- PdPtCo6 (Cm): EAM (force field) lowest optical phonon at the zone centre (negative if imaginary) 64.07 cm⁻¹
- Pt6ZrY (P4/mmm): PBEsol lowest optical phonon at the zone centre (negative if imaginary) 92.45 cm⁻¹
- HgGe3C2 (P3m1): PET-MAD-S 1.6 (machine-learned potential) lowest optical phonon at the zone centre (negative if imaginary) 57.58 cm⁻¹
- MoAl6O12 (R-3): PBEsol0 lowest optical phonon at the zone centre (negative if imaginary) 199.5 cm⁻¹
- C6H2B2Cl2O4 (P-1), P = 1 GPa: r²SCAN+D3(BJ) lowest optical phonon at the zone centre (negative if imaginary) 67.27 cm⁻¹
- CIN (Pmmn): SevenNet-l3i5+D3(BJ) (machine-learned potential) (remark: doubtful: it relaxed to a cell whose proportions differ from the given one's by over 8%) lowest optical phonon at the zone centre (negative if imaginary) 33.89 cm⁻¹
- C4H12F4O2Se2Sn2 (P-1), P = 4 GPa: rVV10 lowest optical phonon at the zone centre (negative if imaginary) 64.47 cm⁻¹
- AlPd6Mg (P4/mmm): PET-OMAD-S (machine-learned potential) lowest optical phonon at the zone centre (negative if imaginary) 91.61 cm⁻¹
- In2Pu (P6/mmm): r2SCAN (remark: not the ground state; doubtful: it relaxed to a cell whose proportions differ from the given one's by over 8%) lowest optical phonon at the zone centre (negative if imaginary) 44.74 cm⁻¹
- Ti3Ir2NiIn2Si (Amm2): SevenNet-l3i5 (machine-learned potential) lowest optical phonon at the zone centre (negative if imaginary) 66.43 cm⁻¹
- RhCs3ClF5 (Cm): PBEsol lowest optical phonon at the zone centre (negative if imaginary) 31.28 cm⁻¹, mean electronic relative permittivity 2.308, long-wavelength refractive index (mean over directions) 1.519
- WS2 (tungsten disulphide), 2D sheet, biaxially strained in plane by +0.5%: Stillinger-Weber (force field) lowest optical phonon at the zone centre (negative if imaginary) 276.7 cm⁻¹